MgZnS2 (Pna21), (010) surface, ending in MgZnS2 over MgZnS2, pattern: 1 of 2 that end so by r2SCAN -> tensile surface stress averaged over directions 0.1 N/m
TeSeO (100) surface (P2$_{1}$/m), outermost layer Se, subsurface O by r²SCAN+rVV10 -> tensile surface stress averaged over directions 0.3 N/m